Calculated properties

[PBEsol (partly with r²SCAN force constants) + T-matrix and Boltzmann transport] 4H-SiC, interstitial F, 4H polytype, charge -1, no free-carrier scattering, 1e20 defects/cm³, 300 K, relaxation-time approximation (remark: the same calculation in r2SCAN missed its lab check on dopants that give free carriers; the defect's scattering is probably a little low; from a small supercell, whose images affect the defect strongly): phonon frequency f_50 at 50% of the accumulated κ_ph = 3.9 THz, phonon mean free path (MFP) at which cumulative κ reaches 50% of the total = 950 nm
[PBEsol (partly with r²SCAN force constants) + Boltzmann transport (3- and 4-phonon and isotope scattering)] beta-Si3N4, 300 K, relaxation-time approximation (remark: this method makes the pure crystal's conductivity far too high): phonon frequency f_10 at 10% of the accumulated κ_ph = 1.9 THz, phonon frequency f_50 at 50% of the accumulated κ_ph = 5.0 THz, phonon frequency f_90 at 90% of the accumulated κ_ph = 11 THz
[r²SCAN + T-matrix and Boltzmann transport] zincblende AlAs (F-43m), Ru atom occupying an Al lattice site, charge +1, no free-carrier scattering, 1e20 defects/cm³, 300 K, relaxation-time approximation (remark: this method missed its lab check on dopants that give free carriers; the defect's scattering is probably a little low): phonon frequency f_50 at 50% of the accumulated κ_ph = 1.8 THz, phonon mean free path (MFP) at which cumulative κ reaches 50% of the total = 250 nm
[PBEsol (partly with r²SCAN force constants) + T-matrix and Boltzmann transport] wurtzite AlN (P63mc), B on Al's site, neutral, 1e20 defects/cm³, 300 K, relaxation-time approximation (remark: the same calculation in r2SCAN missed its lab check): phonon frequency f_50 at 50% of the accumulated κ_ph = 4.2 THz, phonon mean free path (MFP) at which cumulative κ reaches 50% of the total = 390 nm
[PBEsol (partly with r²SCAN force constants) + T-matrix and Boltzmann transport] diamond (C), interstitial Cu, charge +1, no free-carrier scattering, 1e20 defects/cm³, 300 K, relaxation-time approximation (remark: the same calculation in r2SCAN missed its lab check on dopants that give free carriers; may not be converged in the phonon mesh; from a small supercell, whose images affect the defect strongly; rough, as a distortion around the defect is nearly unstable): phonon frequency f_50 at 50% of the accumulated κ_ph = 11 THz, phonon mean free path (MFP) at which cumulative κ reaches 50% of the total = 97 nm
[HSE06 (partly with r²SCAN force constants) + T-matrix and Boltzmann transport] alpha-Ge, substitutional Ca atom, charge -2, Ca relaxed off the site, like an interstitial beside a vacancy, no free-carrier scattering, 1e20 defects/cm³, 300 K, relaxation-time approximation (remark: the same calculation in r2SCAN missed its lab check on dopants that give free carriers; from a small supercell, whose images affect the defect strongly): phonon frequency f_50 at 50% of the accumulated κ_ph = 0.85 THz, phonon mean free path (MFP) at which cumulative κ reaches 50% of the total = 1100 nm
[PBEsol (partly with r²SCAN force constants) + T-matrix and Boltzmann transport] zinc-blende BP (F-43m), W on B's site, charge -1, no free-carrier scattering, 1e20 defects/cm³, 300 K, relaxation-time approximation (remark: the same calculation in r2SCAN missed its lab check on dopants that give free carriers; from a small supercell, whose images affect the defect strongly): phonon frequency f_50 at 50% of the accumulated κ_ph = 6.0 THz, phonon mean free path (MFP) at which cumulative κ reaches 50% of the total = 78 nm
[PBEsol (partly with r²SCAN force constants) + T-matrix and Boltzmann transport] zincblende GaAs (F-43m), Sc atom occupying a Ga lattice site, neutral, 1e20 defects/cm³, 300 K, relaxation-time approximation (remark: the same calculation in r2SCAN missed its lab check; from a small supercell, whose images affect the defect strongly): phonon frequency f_50 at 50% of the accumulated κ_ph = 1.4 THz, phonon mean free path (MFP) at which cumulative κ reaches 50% of the total = 110 nm
[PBEsol (partly with r²SCAN force constants) + T-matrix and Boltzmann transport] GaInZnO4 (R3m), Fe atom occupying a Zn lattice site, ordered model, charge +1, 5 unpaired electrons, no free-carrier scattering, 1e20 defects/cm³, 300 K, relaxation-time approximation (remark: the same calculation in r2SCAN missed its lab check on dopants that give free carriers; the defect's scattering is probably a little low; leaves out scattering by the defect's spin or reorientation; the real, disordered material conducts heat much less well): phonon frequency f_50 at 50% of the accumulated κ_ph = 1.6 THz, phonon mean free path (MFP) at which cumulative κ reaches 50% of the total = 200 nm
[PBEsol (partly with r²SCAN force constants) + T-matrix and Boltzmann transport] β-Ga2O3 (C2/m), V_O, fourfold O site, charge +2, no free-carrier scattering, 1e20 defects/cm³, 300 K, relaxation-time approximation (remark: the same calculation in r2SCAN missed its lab check on dopants that give free carriers; the defect's scattering is probably a little low; a lower structure may have been missed; this charge state may not be the stable one): phonon frequency f_50 at 50% of the accumulated κ_ph = 2.0 THz, phonon mean free path (MFP) at which cumulative κ reaches 50% of the total = 74 nm
[PBEsol (partly with r²SCAN force constants) + T-matrix and Boltzmann transport] zincblende Ge0.5Si0.5, vanadium atom occupying a Si lattice site, ordered model, charge -1, 2 unpaired electrons, no free-carrier scattering, 1e20 defects/cm³, 300 K, relaxation-time approximation (remark: the same calculation in r2SCAN missed its lab check on dopants that give free carriers; leaves out scattering by the defect's spin or reorientation; from a small supercell, whose images affect the defect strongly; the real, disordered material conducts heat much less well): phonon frequency f_50 at 50% of the accumulated κ_ph = 1.3 THz, phonon mean free path (MFP) at which cumulative κ reaches 50% of the total = 930 nm
[PBEsol (partly with r²SCAN force constants) + T-matrix and Boltzmann transport] bixbyite In2O3, Pd atom occupying an In lattice site, S6-symmetric In site, charge +1, no free-carrier scattering, 1e20 defects/cm³, 300 K, relaxation-time approximation (remark: the same calculation in r2SCAN missed its lab check on dopants that give free carriers; the defect's scattering is probably a little low): phonon frequency f_50 at 50% of the accumulated κ_ph = 1.5 THz, phonon mean free path (MFP) at which cumulative κ reaches 50% of the total = 120 nm
[PBEsol (partly with r²SCAN force constants) + T-matrix and Boltzmann transport] α-Al2O3, Rh atom occupying an Al lattice site, neutral, 1e20 defects/cm³, 300 K, relaxation-time approximation (remark: the same calculation in r2SCAN missed its lab check): phonon frequency f_50 at 50% of the accumulated κ_ph = 4.2 THz, phonon mean free path (MFP) at which cumulative κ reaches 50% of the total = 44 nm
[HSE06 (partly with r²SCAN force constants) + T-matrix and Boltzmann transport] c-BN, W atom occupying a B lattice site, charge +1, 2 unpaired electrons, no free-carrier scattering, 1e20 defects/cm³, 300 K, relaxation-time approximation (remark: the same calculation in r2SCAN missed its lab check on dopants that give free carriers; the defect's scattering is probably a little low; leaves out scattering by the defect's spin or reorientation; from a small supercell, whose images affect the defect strongly): phonon frequency f_50 at 50% of the accumulated κ_ph = 12 THz, phonon mean free path (MFP) at which cumulative κ reaches 50% of the total = 89 nm
[HSE06 (partly with r²SCAN force constants) + T-matrix and Boltzmann transport] zinc-blende GaSb (F-43m), F on Sb's site, neutral, F relaxed off the site, like an interstitial beside a vacancy, 1e20 defects/cm³, 300 K, relaxation-time approximation (remark: the same calculation in r2SCAN missed its lab check; from a small supercell, whose images affect the defect strongly): phonon frequency f_50 at 50% of the accumulated κ_ph = 0.86 THz, phonon mean free path (MFP) at which cumulative κ reaches 50% of the total = 400 nm
[r²SCAN + Boltzmann transport (3- and 4-phonon and isotope scattering)] rutile SnO2 (P42/mnm), 300 K, relaxation-time approximation: phonon frequency f_10 at 10% of the accumulated κ_ph = 0.78 THz, phonon frequency f_50 at 50% of the accumulated κ_ph = 3.1 THz, phonon frequency f_90 at 90% of the accumulated κ_ph = 7.1 THz
[HSE06 (partly with r²SCAN force constants) + T-matrix and Boltzmann transport] zincblende GaP, Mo atom occupying a Ga lattice site, charge -1, no free-carrier scattering, 1e20 defects/cm³, 300 K, relaxation-time approximation (remark: the same calculation in r2SCAN missed its lab check on dopants that give free carriers; the defect's scattering is probably a little low; from a small supercell, whose images affect the defect strongly): phonon frequency f_50 at 50% of the accumulated κ_ph = 1.9 THz, phonon mean free path (MFP) at which cumulative κ reaches 50% of the total = 810 nm
[r²SCAN + T-matrix and Boltzmann transport] α-BeO, Si atom occupying a Be lattice site, neutral, 1e20 defects/cm³, 300 K, relaxation-time approximation (remark: this method missed its lab check): phonon frequency f_50 at 50% of the accumulated κ_ph = 10 THz, phonon mean free path (MFP) at which cumulative κ reaches 50% of the total = 30 nm
[r²SCAN + T-matrix and Boltzmann transport] diamond cubic Si (Fd-3m), substitutional Ta atom, charge +1, Ta relaxed off the site, no free-carrier scattering, 1e20 defects/cm³, 300 K, relaxation-time approximation (remark: this method missed its lab check on dopants that give free carriers): phonon frequency f_50 at 50% of the accumulated κ_ph = 1.3 THz, phonon mean free path (MFP) at which cumulative κ reaches 50% of the total = 580 nm